Calculated properties

Ti₂WMoSi₄ in Pmm2 by PBE -> density of states within about 0.4 eV of the Fermi level 0.464 states/eV per atom
Hf3Ni2Si3 in Cmcm by LDA -> density of states within about 0.4 eV of the Fermi level 0.506 states/eV per atom
Ti₃Se₄ in P6₃/m, neutral titanium vacancy, 28-atom supercell by PBE -> density of states within about 0.4 eV of the Fermi level 0.677 states/eV per atom
Hf₃Nb₂C₅ in R3̄m, scandium substitutional on hafnium (site 1 of 2), Sc doping level: 16.7% by optB88-vdW -> density of states within about 0.4 eV of the Fermi level 0.261 states/eV per atom
ThSi in P63/mmc, neutral Si vacancy, 32-atom cell by PBEsol -> density of states within about 0.4 eV of the Fermi level 0.605 states/eV per atom
hcp Zn in P63/mmc by PBEsol -> density of states within about 0.4 eV of the Fermi level 0.186 states/eV per atom
MgNiH₂ in P4/mmm, with +1% equibiaxial strain parallel to (001) in the ordered crystal's frame by vdW-DF-cx -> density of states within about 0.4 eV of the Fermi level 0.169 states/eV per atom
PdCoO₂ delafossite, iron substitutional on cobalt, Fe doping level: 14.3% by PW91 -> density of states within about 0.4 eV of the Fermi level 0.387 states/eV per atom, spin polarisation near the Fermi level -28.04 %, largest spin moment on one atom 1.014 μB
WVS₂Se₂ in P3m1 by PBE+D3(BJ) -> density of states within about 0.4 eV of the Fermi level 0.300 states/eV per atom, spin polarisation near the Fermi level -19.83 %, largest spin moment on one atom 0.652 μB
MgPbCSe in R3m, neutral selenium-on-carbon antisite, 28-atom supercell by PBE+D3(BJ) -> density of states within about 0.4 eV of the Fermi level 0.181 states/eV per atom
Hf₂Pd in I4/mmm, neutral palladium-on-hafnium antisite, 27-atom supercell by PBEsol -> density of states within about 0.4 eV of the Fermi level 0.781 states/eV per atom
Cr3Ir in Pm-3n by MS2 (remark: doubtful) -> density of states within about 0.4 eV of the Fermi level 1.274 states/eV per atom
erlichmanite (osmium disulfide), chlorine substitutional on sulfur, sublattice concentration 1/32 by PBE (remark: doubtful: the average over energy may be far from the value at the Fermi level itself, and can even change the other way) -> density of states within about 0.4 eV of the Fermi level 0.056 states/eV per atom
InRu in Pm3̄m, hafnium substitutional on indium, sublattice concentration 1/16 by PBEsol (remark: doubtful) -> density of states within about 0.4 eV of the Fermi level 0.870 states/eV per atom
Al4Hf2C5 in R-3m by PBE -> density of states within about 0.4 eV of the Fermi level 0.147 states/eV per atom
RuB2 in Pmmn by optB88-vdW -> density of states within about 0.4 eV of the Fermi level 0.240 states/eV per atom